DFT results

| compound | system | theory | remark | mean density of states in a window of roughly ±0.2 eV centred on E_F [states/eV per atom] |
|---|---|---|---|---|
| Ag3In | film with its surfaces parallel to the (10-10) planes, ≈8 Å thick, In → Sb substitution at the outermost In sites | WC | doubtful | 0.444 |